DFT results

the transition state of the gas-phase addition MoO2(acac)2 + BH3 → MoH(O)(BH2O)(acac)2 (singlet path, step 1 of 2; acac: acetylacetonate) was studied in ωB97X-D3(BJ), where its imag. freq. (abs. value) equals 249 cm^-1, its r(Mo–B) for the extra bond linking the two reactants equals 2.72 Å, its Mo-B Mayer bond order (extra bond between the reactants) equals 0.14 and its Hirshfeld group charge Q of the atoms originating from the first reactant equals 0.33 e.
Within ωB97M-V/C-PCM//B3LYP-D4, NH3-assisted hydrolysis of the Ge–Si bond in the SiGe cluster model GeH3-SiH3 in aqueous solution (direct mechanism with no adduct intermediate, 3 additional explicit waters, etchant concentration 1 mol/L) (remark: this method missed its lab check) is found to have a free energy of the pre-reaction complex with respect to the isolated reactants at 25 °C of 39.8 kJ/mol, a relative free energy of the post-cleavage intermediate carrying a new group on its center (25 °C, sum of isolated reactants set to zero) of 143.2 kJ/mol, a relative Gibbs energy of TS2 (hydrogen transfer, 25 °C, separated reactants as zero) of 150.8 kJ/mol and a product-complex free energy at 25 °C, referenced to the free reactants of 32.2 kJ/mol.
SiH3Cl* dissociating to SiH2Cl* + H* on Ni/Si-terminated NiSi(111) at 1.9 acac/nm² (1.54 nm² cell, acac: acetylacetonate) was studied in rev-vdW-DF2 (remark: this method missed its lab check on clean surfaces' barriers; getting through the layer probably has a higher barrier), where its transition-state energy relative to the adsorbed reactant equals 0.08 eV, its Ea,rev (from separately adsorbed products) equals 1.00 eV and its apparent activation barrier, referenced to the gas-phase reactant equals -0.38 eV.
SiH2I2* dissociation into SiHI2* and H* on Si-terminated TaSi2(10-12) with 6.5 preadsorbed I atoms per nm² (surface cell area 1.53 nm²) was studied in harmonic transition-state theory on r2SCAN+rVV10//rev-vdW-DF2 (remark: the same calculation in rev-vdW-DF2 missed its lab check on clean surfaces' barriers; the surface itself rearranges; an adsorbed state may be short-lived; it may split as it lands; the barrier may be far too high, as the path may not begin at the reactant's lowest pose; the search may have missed a lower arrangement of the layer; a lower path, on which other bonds change too, may exist), where its log₁₀ of the forward rate constant kf (s⁻¹) at 200 °C equals -13.4, its log₁₀ of the forward rate constant kf (s⁻¹) at 300 °C equals -8.9 and its log₁₀ of the forward rate constant kf (s⁻¹) at 400 °C equals -5.7.
CoCp(CO)2 adsorbed on aminated monoclinic HfO2(001), with 3.8 bridging NH2 and 3.8 bridging OH per nm² (molecular adsorption, coverage 0.95 nm⁻²) was studied in ωB97M-V//r2SCAN+rVV10 (remark: not checked against measurements; the surface is metastable, as it has a lower form; at best metastable, as a reacted form is lower in r2SCAN+rVV10), where its adsorption energy, defined as E(adsorbate/surface) − E(surface) − E(free adsorbate) equals -0.78 eV.
Within DD-RSH-CAM, the Ru_Ti defect in tetragonal PbTiO3 (remark: less sure for a partly filled d or f shell; a charge may not be stable) is found to have a (2-/4-) transition level below the conduction band of 0.11 eV.
Within r2SCAN+rVV10, one adsorbed tantalum atom at a step with a triangular microfacet (B type) on the (0001) surface of hafnium (remark: this method missed its lab check on barriers; the adatom is metastable, as it's lower once it enters or rearranges the surface; the slab's magnetism may be an artefact) is found to have an upper-terrace diffusion barrier (hopping) of 0.088 eV, an Ea for hopping along the step foot of 0.149 eV, a hopping barrier for interlayer transport down the step, measured from the upper-edge site of 1.680 eV, an Ehrlich-Schwoebel (ES) barrier, hopping mechanism, as descent saddle minus terrace saddle of 1.610 eV, a step-edge exchange barrier for downward transport, referenced to the adatom at the upper edge of 0.146 eV and an EES (exchange), descent saddle relative to terrace saddle of 0.076 eV.
Within r2SCAN, a substrate-free layer, 1.07 nm thick, parallel to the (11-20) plane of hexagonal Al3Ir (P63/mmc, #194) (5 atomic layers thick, [0001] transport direction, T = 300 K) (remark: not checked against measurements) is found to have a G_ball/W of 3.40 G₀/nm, an area-normalized ballistic conductance of 0.247 ×10¹⁵ S/m², a ballistic conductance per unit area relative to bulk of 0.741 and a conductivity relative to bulk at the same constant relaxation time of 0.597.
Within ωB97M-V//r2SCAN+rVV10, SiF4 adsorbed on hydroxylated bixbyite In2O3(111), with 3.4 bridging OH per nm² (coverage 0.56 per nm², intact) (remark: not checked against measurements) is found to have an adsorption energy, defined as E(adsorbate/surface) − E(surface) − E(free adsorbate) of -1.69 eV.
HCl/4H-SiC(11-20) at 0.9 HCl nm⁻², from the clean surface (1.07 nm² surface cell) was studied in HSE06//r2SCAN+rVV10 (remark: r2SCAN+rVV10 missed its lab check on level shifts), where its valence band maximum of the slab's upper half relative to vacuum equals -6.02 eV and its conduction band edge of the slab's upper half on the absolute (vacuum) scale equals -4.45 eV.
F at a regular Si–Si bond near the interface of SiO2 on Si0.5Ge0.5(001) held at the Si lattice constant by strain (1.6 Å from interface 1 on the Si0.5Ge0.5 side) was studied in HISS (remark: one site in one model; the passivant doesn't stay bonded at the defect; its depth differs with its charge; not checked against measurements), where its detachment energy of fluorine as a free atom, with the charge state staying at 0 equals 3.63 eV.
An O atom (bonded to 3 In at 2.07 to 2.12 Å) in non-crystalline In-Ga oxide of metal composition In:Ga = 2:1 (defect-free, melt-quenched sample 7) was studied in HSE06 on r2SCAN geometries (remark: such values missed their lab check; a learned potential made the glass; the sign means little, as η is near 1), where its ¹⁷O quadrupole coupling C_Q (eQV_zz/h) equals 4.07 MHz.